Calculated properties

When aqueous C3H5NO3²⁻ (singlet; ligand, in any protonation state: L-serinate) is calculated with B3LYP-D4/C-PCM with no outer waters, the highest vibrational wavenumber in the harmonic approximation is 3538 cm-1. When H₂O₂ in an aqueous medium (singlet, protonated at O ×2; ligand, in any protonation state: peroxide) is calculated with B3LYP-D4/C-PCM with no outer waters, the highest vibrational wavenumber in the harmonic approximation is 3717 cm-1.